Computed values

| compound | space group | case | theory | remark | result |
|---|---|---|---|---|---|
| fluorinated wurtzite ZnO(10-10) with 11.9 F/nm² | - | ligand transfer F* + Hacac → acac* + HF, which hands acac to a top Zn atom (originally bonded to 4 F and 1 O), A = 1.34 nm² per surface cell | r2SCAN+rVV10 | not checked against measurements; the surface is metastable, as it has a lower form | adsorption energy E_ads prior to reaction, with negative values for exothermic adsorption -1.28 eV; reaction energy at infinite separation of both reactants and products -0.55 eV; E(adsorbed products) − E(separated reactants) -0.82 eV; energy change on desorption of the gaseous product 0.26 eV; ΔE (separated reactants → separated products, most stable surface structure found) -0.81 eV |
| cyclic adsorbate cyclo[CH(O)CHCHCHCH] on a W(110) slab | - | - | rev-vdW-DF2 | - | net Bader charge of the adsorbate -1.66 e; work function shift on adsorption at 1 adsorbate per 1.14 nm² -0.68 eV; largest harmonic frequency of the adsorbed species 3060 cm^-1 |
| MeNH2 adsorbed on bare NiAl(110) | - | adsorbed as the whole molecule, 1.08 per square nanometre | vdW-DF2 | - | min. d(N–Al), adsorbate N to surface Al 2.14 Å |
| Rh(acac)(CO)2 adsorbed on Al/Rh-terminated RhAl(110) | - | acac: acetylacetonate | RPBE//rev-vdW-DF2 | the same calculation in rev-vdW-DF2 missed its lab check | E_ad (negative = bound) -0.36 eV; formation energy ΔE_f with respect to solid rhodium and gaseous CH4, H2O and H2 10.04 eV |
| polar Pca2₁ phase of ZrO2 with 6.25 cat.% La and 6.25 cat.% Ta | - | zero external stress, random alloy modelled by one Zr28La2Ta2O64 SQS | PBEsol | not checked against measurements | B_VRH 198 GPa; G_VRH 96 GPa |
| Cu | Fm-3m | interstitial carbon atom paired with a substitutional fluorine atom on the copper site, 108 atoms in the defect-free supercell | r2SCAN | not checked against measurements | E_bind for the most energetically favourable geometry found (positive if bound) 0.240 eV |
| amorphous In-Ga mixed oxide with a molar In-to-Ga ratio of 2:1 | - | In atom (bonded to 4 O and 1 H; to 6 O without the defect; 1.83 Å from the defect) at interstitial H (charge -1; as H on metal; nearest metals Ga at 1.8 Å, In at 1.8 Å, In at 2.9 Å, Ga at 3.0 Å and Ga at 3.3 Å) | r2SCAN | not checked against measurements; a learned potential made the glass; usually not the lowest form at this charge; without the cell's charged background, about 0.2 eV higher per unit of positive charge; with the core hole its sign may differ | initial-state In 1s core-level shift (CLS) from the mean In binding energy in the defect-free film 0.11 eV; change in the atom's initial-state In 1s binding energy on introducing the defect 0.21 eV |
| c-Si | - | F interstitial (F_i), lowest-energy configuration for each charge state | HSE06 | - | relaxation volume in charge state +1 with the Fermi level at the valence band maximum 13.7 Å³; charge-state +1 relaxation volume, Fermi level pinned to the conduction band edge 10.9 Å³; linear strain dependence of the formation energy under in-plane biaxial tension on (001), defect charge +1, Fermi level pinned at the valence band edge -106 meV/%; dE_f/dε for uniaxial stress ∥ [110] (ε > 0 in tension, q = +1, E_F = E_VBM, min. over orientations) -94 meV/%; upper limit over orientations of the formation energy vs. tensile strain slope, uniaxial stress along [110], charge +1, Fermi energy at the valence band edge -5 meV/% |
| Mg + Zn system (two neutral atoms in free space) | - | lowest-energy spin-unrestricted solution found | scalar-relativistic r2SCAN | - | ⟨S²⟩ at 3 Å 0.00 |
| amorphous In-Zn oxide (In:Zn = 5:1) | - | In atom (bonded to 6 O; to 5 O without the defect; 2.59 Å from the defect) at interstitial H (charge -1; as a hydroxyl; nearest metals In at 2.5 Å, In at 2.6 Å, In at 2.6 Å, In at 2.7 Å and In at 3.0 Å) | HSE06 on r2SCAN geometries | such values missed their lab check, which had only other elements; a learned potential made the glass; it may ionize in a larger cell; metals trap two of the electrons, and in HSE06 such forms are almost never as stable as charge +1; includes a lasting rearrangement of the glass | quadrupole coupling constant C_Q of ¹¹⁵In -244 MHz |
| isolated neutral Tl–Tl diatomic system | - | lowest-energy spin-unrestricted solution found | scalar-relativistic LDA | unlike r2SCAN's | net number of unpaired spins at a separation of 0.6 Å 4 |
| gaseous RuOI2⁻ | - | doublet, anion of: diiodooxoruthenium | ωB97X-D3(BJ) | - | charge on the Ru atom from Hirshfeld population analysis (HPA) 0.16 e; charge on the O atom from Hirshfeld population analysis (HPA) -0.36 e; q_Hirshfeld per I atom -0.40 e; Hirshfeld atomic spin population of ruthenium 0.71; Hirshfeld atomic spin population of oxygen 0.24; Hirshfeld spin on each I 0.02 |
| Nb | Im-3m | substitutional Os solute on the Nb site at a coherent (112) twin boundary, after a lateral shift from the ideal structure | RPBE on r2SCAN geometries | not checked against measurements | segregation energy at the site closest to the fault plane (negative = bound) 0.224 eV; minimum segregation energy among sites near the fault, negative if attractive 0.088 eV |
| one added water molecule (whole or as two hydroxyls) in amorphous InGaZnO4 of low density (5.53 g/cm³) | - | at a site beside a void where it rests at charge 0 as two hydroxyls, with O bonded to Ga at 1.87 Å, Zn at 1.94 Å, and O bonded to Zn at 2.02 Å, Zn at 2.02 Å, In at 2.42 Å | r2SCAN | a learned potential made the glass; not checked against measurements, and a related check on crystals missed; one site in one model | E_2OH − E_molecule -0.19 eV |
| non-crystalline Ta2O5 | - | reaction Ta-O + NH3 → Ta-NH2 + H-O of one molecule with one Ta-O bond, breaking one 2.04 Å bond, chosen for its low saddle-point energy, between an attacked Ta with 6 O ligands and a leaving O linking 2 Ta at an angle of 159° | r2SCAN+rVV10 | barely checked against measurements; a learned potential made the glass; other bonds change too; probably about 0.2 eV too low, to judge by coupled cluster on molecules; the search is unsure in glasses with a metal; the attacked bond doesn't fully break; includes a lasting rearrangement of the glass; a higher saddle may lie on the way | TS energy (relative to the isolated molecule and bare glass) -0.05 eV |
| 4H-SiC | P63mc | Al on C's site, 4H polytype, hexagonal (h) C site, charge +1, 2 unpaired electrons | HSE06 (partly with r2SCAN force constants) + T-matrix | not checked against measurements; the defect's scattering is probably a little low; a weak resonance can come from the cell's size; leaves out scattering by the defect's spin or reorientation; from a small supercell, whose images affect the defect strongly | resonance frequency for phonon scattering 4.7 THz |
| α-quartz O2Si | - | Bi replacing Si (Bi_Si), total magnetic moment 0 μB for q = +1 and 1 μB for q = 0 | r2SCAN + one-dimensional multiphonon theory with HSE06 coupling | such values missed their lab check badly, and real capture can be far faster | σ_p (direct multiphonon, 300 K, q = 0) 3.2e-15 cm² |
| gas-phase reaction e + HCl → H⁺ + Cl + 2e | - | - | ωB97M-V//ωB97X-D3(BJ) | not checked against measurements | 0 K thermochemical limit for the reaction 17.84 eV |
| Sn_Pt defect 1.0 Å beneath the Si-terminated (011) surface of PtSi | - | shortest axis b, longest axis c, tin relaxes out of the lattice site | RPBE on rescaled rev-vdW-DF2 geometries | the same calculation in rev-vdW-DF2 missed its lab check on pure metals; reference state: metastable, as a structure with a displaced host atom lies lower | energy of the impurity at this site relative to the same kind of site 4.0 Å deep (negative means more stable here) -2.52 eV |
| ZrCl4 adsorption complex on hydroxylated rutile SnO2(110) (4.7 terminal OH/nm², 4.7 bridging OH/nm²) | - | adsorbed as the whole molecule, 0.78 per square nanometre | RPBE-D3//r2SCAN+rVV10 | not checked against measurements; depends on the slab's thickness | energy of adsorption, negative when adsorption is favorable -1.25 eV |
| Si2H6/Ge(100) adsorption system, bare p(2×2) substrate with buckled dimers | - | adsorbed as the whole molecule, 0.78 per square nanometre | r2SCAN+rVV10 | at best metastable, as a reacted form is lower in r2SCAN+rVV10; some Bader basins are ill defined | net Bader charge of the adsorbate 0.02 e |
| polar orthorhombic (Pca21) ZrO2 with Sr on 6.25% of the cation sites and compensating vacancies on 3.12% of the O sites | - | zero stress, single Zr30Sr2O62 SQS, lowest-energy unconstrained switching path found, 32 f.u. reversed | HSE06 on r2SCAN+rVV10 geometries | not checked against measurements | polarization reversal barrier 33.1 meV per formula unit |
| wurtzite AlN | P63mc | Ge on Al's site, in its lowest form at each charge | HSE06 | not checked against measurements | change in charged-state formation energy at E_F = VBM, q = -1, hydrostatic ΔV/V = -1.5% 181 meV; change in charged-state formation energy at E_F = VBM, q = -1, hydrostatic ΔV/V = +1.5% -181 meV; strain-induced shift in formation energy under -2% in-plane biaxial strain on (001), q = -1, E_F = E_VBM 265 meV; strain-induced shift in formation energy under +2% in-plane biaxial strain on (001), q = -1, E_F = E_VBM -328 meV; formation energy relative to the unstrained crystal at -1% strain under [100] uniaxial stress, charge -1, Fermi energy at the valence band edge 52 meV; formation energy relative to the unstrained crystal at +1% strain under [100] uniaxial stress, charge -1, Fermi energy at the valence band edge -59 meV |
| O/TiN(111) (1 ML in bulk-continuation N sites, 1/3 of the O present as OH) | - | N atom (in H5N2, which has no bond to the surface; bonded to 3 H and N; donating 2 H bonds to O) of reacted N2H4 (turned into H5N2 (with H from the slab, with no bond to the surface)), adsorbed at an areal density of 1.08/nm² | r2SCAN ΔSCF on r2SCAN+rVV10 geometries | its lab check passed, but had no case like this; an idealized termination; other products may be lower | N 1s initial-state shift vs. the substrate line 3.49 eV |
| tantalum- and nitrogen-doped tetragonal ZrO2 (space group P42/nmc) with Ta on 3.12% of the cation sites and N on 1.56% of the anion sites | - | zero external stress, random alloy modelled by one Zr31TaO63N SQS | HSE06 | not checked against measurements | mean optical dielectric constant 4.80 |
| reaction C2H6* → C2H5* + H* on Si-terminated ZrSi2(021) (axes c < a < b) | - | - | RPBE//rev-vdW-DF2 | the barrier may be too low, as DFT didn't follow the whole path | transition-state level on the energy profile, with the gas-phase reactant as zero 1.65 eV |
| amorphous Al2O3 with 7.2×10¹⁴ OH/cm² | - | MoCl5 adsorbed on a full inhibitor layer of benzotriazole (bound by benzotriazole + OH* → C6H4N3* + H2O; 3.6 per nm²), less one molecule per cell,, slab cell with a surface area of 1.11 nm² | transition-state theory on rev-vdW-DF2//r2SCAN+rVV10 | not checked against measurements; one patch of a glass that a learned potential made; the slab has a lower form; with estimated vibrations | activation energy for molecular desorption from the Arrhenius equation at 400 °C 1.29 eV; log10(k_des/s⁻¹) for molecular desorption at 250 °C 6.4; log10(k_des/s⁻¹) for molecular desorption at 400 °C 9.2; log10(k_des/s⁻¹) for molecular desorption at 550 °C 10.9 |
| AsGa | F-43m | ordered alloy with Zn substituting for 1 of 8 Ga atoms, neutral Ga7ZnAs8 supercell, space group F-43m, (111)[11-2] shear, all other stress components relaxed | r2SCAN | - | stored elastic energy under 1.4% shear deformation 0.4 meV atom⁻¹; stored elastic energy under 3.5% shear deformation 2.5 meV atom⁻¹; stored elastic energy under 7% shear deformation 9.8 meV atom⁻¹; stored elastic energy under 10.5% shear deformation 21.8 meV atom⁻¹; stored elastic energy under 14% shear deformation 38.0 meV atom⁻¹; stored elastic energy under 17.5% shear deformation 58.1 meV atom⁻¹ |
| cyclo[CH(CH2CH3)CH2CH2CH2CH2]* → cyclo[C(CH2CH3)CH2CH2CH2CH2]* + H* on Ir(111) | - | - | RPBE//rev-vdW-DF2 | not checked against measurements | reaction energy for separately adsorbed reactants and products 0.45 eV |
| beta-Ga2O3 | C2/m | C on O's site, on the O site with 3 Ga neighbours at a mean 1.87 Å, net spin 0 μB at charge +2 and 1 μB at charge +1, in a metastable form at charge +2 | HSE06 | one charge is never the lowest (negative U); a lower electronic state was found; such values missed their lab check | lattice relaxation energy in charge state +2, starting from the relaxed structure of charge state +1 1.41 eV; mean number of phonons emitted (Huang–Rhys factor) on relaxing in charge state +2 from the charge +1 geometry 41; effective harmonic phonon energy of the q = +2 potential energy curve in the +2/+1 configuration coordinate diagram 30 meV; lattice relaxation energy in charge state +1, starting from the relaxed structure of charge state +2 1.62 eV; mean number of phonons emitted (Huang–Rhys factor) on relaxing in charge state +1 from the charge +2 geometry 44; effective harmonic phonon energy of the q = +1 potential energy curve in the +2/+1 configuration coordinate diagram 33 meV |
| clean (0001) facet of Ru | - | reaction Ru(C6H6)(chd) → C12H13Ru* + H* (by C-H scission; Ru(C6H6)(chd) = (benzene)(1,3-cyclohexadiene)ruthenium) at a full inhibitor layer of acetylacetone (enol) (bound by Hacac → C5H7O2* + ½ H2; 2.5 per nm²), cell footprint 1.57 nm², gas pressure set to 10 Pa | transition-state theory on optB88-vdW//r2SCAN+rVV10 | not checked against measurements; an unconfirmed saddle; the inhibitors move aside, over an unknown barrier; with estimated vibrations | activation energy of the reaction from the adsorbed state, from the local Arrhenius slope at 250 °C 0.90 eV; log10 of the first-order rate constant for reaction of the adsorbed species, in s⁻¹, at 250 °C 4.2; log10(k_−1/s⁻¹) for the reverse step at 250 °C 11.3; log10 of the reaction probability per surface collision at 250 °C -5.0 |
| free-standing pristine h-BN monolayer with one Bi adatom | - | - | HSE06+rVV10 on r2SCAN+rVV10 geometries | the same calculation in r2SCAN+rVV10 missed its lab check | E_b at the lowest-energy site, relative to the free atom (positive = bound) 0.19 eV; transition-state energy for penetration relative to the free atom 11.10 eV |